Computed values

CsK4CuO3 [P4/mmm] (no spin) was studied in r2SCAN meta-GGA, where its ΔH_f equals -1.16 eV atom⁻¹. orthorhombic Na2NiAs2 [Cmcm] was studied in r2SCAN meta-GGA, where its net spin moment equals 0.00 μB per atom. orthorhombic CsYHgTe3 [Cmcm] was studied in HSEsol, where its net spin moment equals 0.00 μB per atom. RuBe [Pm-3m] was studied in GGA-PBE, where its mean atomic volume equals 10.8 Å³/atom. Within r2SCAN meta-GGA, monoclinic Re2Ni2OsIr [P2_1/m] is found to have a ΔH_f of -0.05 eV atom⁻¹. tetragonal TlCu2PtO4 [I4/mmm] was studied in r2SCAN+rVV10, where its density equals 9.51 g/cc, its decomposition energy (negative if stable) equals 37 meV/atom, its cohesive energy equals 4.26 eV atom⁻¹ and its Fermi-level density of states equals 0.09 per eV per atom. Within HSE06 hybrid DFT, tetragonal TlAlSi2O6 [I4/mcm] is found to have a calculated bandgap of 4.79 eV. Within r2SCAN meta-GGA, rhombohedral Zr3Al3C5 [R3m] is found to have a ΔH_f of -0.56 eV atom⁻¹.